Calculated properties

Crystal, Space group, Case, Theory, Result, measured
La3NiAlS7, No. 173, -, "PBEsol+DMFT at 600 K, paramagnetic", "largest single-axis instantaneous local moment from dynamical mean-field theory 1.83 μ_B; max. long-lived local moment m_z (DMFT, PM phase) 1.75 μ_B; paramagnetic DFT+DMFT gap 2.2 eV", -
3C-SiC, No. 216, -, HSE06, calculated minimum direct band gap 5.73 eV, "smallest direct gap = 6.0 eV (3C, 298 K)"
Mn3Co4Ga5, No. 10, -, r²SCAN, average volume per atom 12.8 Å^3/atom, -
FeIr3, No. 217, along: 1 0 0, r²SCAN, σ_ideal for tension along a cube edge 35.5 GPa; critical tensile strain ε_c at peak stress 16 %, -